DFT results

When an O atom (bonded to 4 In at 2.05 to 2.52 Å) in amorphous InGaZnO4 of low density (4.75 g/cm³) (defect-free, quenched sample 1) is calculated with HSE06 on r2SCAN geometries (remark: such values missed their lab check; a learned potential made the glass; the sign means little, as η is near 1), the quadrupole coupling C_Q of ¹⁷O is -2.02 MHz.